Simulation summary

compound	symmetry	case	method	surface energy [J/m²]
hexagonal IrBa3N3	P63/m	(10-11) facet	r2SCAN	0.59